Computed values

* CsFO6W2 in No. 5, (001)-oriented surface: r²SCAN+rVV10 ionization energy 6.9 eV
* CaPbTe2 in No. 166, (10-14)-oriented surface: r²SCAN+rVV10 ionization energy 4.7 eV
* Li10Mg3N10Zn7 in No. 31, (010)-oriented surface: r²SCAN ionization energy 3.9 eV
* CuN2O6 in No. 88, (001)-oriented surface: r²SCAN+U ionization energy 7.7 eV
* ordered Cd0.75Zn0.25Te in No. 31, (210)-oriented surface: r²SCAN+rVV10 ionization energy 5.5 eV
* As2Ba2FIn in No. 132, (100)-oriented surface: r²SCAN+rVV10 ionization energy 3.9 eV
* Ag2HgSnTe4 in I-42m, (001) surface: r²SCAN+rVV10 ionization energy 5.1 eV
* Ba2O(O2) in C2/m, (10-1) surface: r²SCAN+rVV10 ionization energy 4.1 eV
* BaLa2O4 in No. 63, (130)-oriented surface: r²SCAN ionization energy 3.7 eV
* CaH2 in No. 164, (0001)-oriented surface: r²SCAN+rVV10 ionization energy 4.9 eV
* LiCa2I2Cl2F in P-1, (001) surface: r²SCAN+rVV10 ionization energy 6.9 eV
* InSb-I, (110)-oriented surface: r²SCAN+rVV10 ionization energy 4.7 eV; vs measured: ionisation energy = 4.77 eV (single crystal, (110) face, 300 K, p-type, 5e14 cm-3, photoelectric emission)